Calculated properties

Within PET-OMAD-S (machine-learned potential), orthorhombic IrSi is found to have a minimum optical phonon frequency ω_min at the Γ point (imaginary modes negative) of 85.07 cm⁻¹.
YbNi2Si2 (I4/mmm) (under biaxial strain of +1.5% in the (100) plane) was studied in MACE-MPA-0 (machine-learned potential), where its minimum optical phonon frequency ω_min at the Γ point (imaginary modes negative) equals 122.5 cm⁻¹.
Ta3Mo3Pt2 (R32) was studied in r2SCAN, where its minimum optical phonon frequency ω_min at the Γ point (imaginary modes negative) equals 87.40 cm⁻¹.
Within WC, ZrCu2Ge (Fm-3m) is found to have a minimum optical phonon frequency ω_min at the Γ point (imaginary modes negative) of 151.3 cm⁻¹.
Pb2MgSe2Te (Immm) was studied in PBEsol, where its minimum optical phonon frequency ω_min at the Γ point (imaginary modes negative) equals 36.36 cm⁻¹.
Within SevenNet-l3i5+D3(BJ) (machine-learned potential), Mo2SSe2Te (Pm) (-2% biaxial strain in the (001) plane) is found to have a minimum optical phonon frequency ω_min at the Γ point (imaginary modes negative) of 85.10 cm⁻¹.
Within r2SCAN, ordered AlP0.6As0.4 (I-4m2) is found to have a minimum optical phonon frequency ω_min at the Γ point (imaginary modes negative) of 83.50 cm⁻¹, an average lattice thermal conductivity at 300 K of 49.70 W/(m K), a κ_lat ⊥ c at 300 K of 59.15 W/(m K) and an average κL at 300 K (isotopically pure) of 49.70 W/(m K).
Within EAM (force field), AgCu5 (P4/mmm) (at 5 GPa) is found to have a minimum optical phonon frequency ω_min at the Γ point (imaginary modes negative) of 84.35 cm⁻¹.
ordered Sn0.4Si0.2Ge0.4 (R3m) (under an applied pressure of 6 GPa) was studied in PBEsol, where its minimum optical phonon frequency ω_min at the Γ point (imaginary modes negative) equals 19.41 cm⁻¹.
Within PBEsol, MgCd3S2Te2 (P3m1) is found to have a minimum optical phonon frequency ω_min at the Γ point (imaginary modes negative) of 24.54 cm⁻¹.
Within HSEsol, In2Ga2AsSb3 (P-4m2) (cell parameters taken from In2Al2AsSb3) is found to have a minimum optical phonon frequency ω_min at the Γ point (imaginary modes negative) of 46.19 cm⁻¹.
Y3OsZn2 (P4/mmm) was studied in HSE06, where its minimum optical phonon frequency ω_min at the Γ point (imaginary modes negative) equals 77.73 cm⁻¹.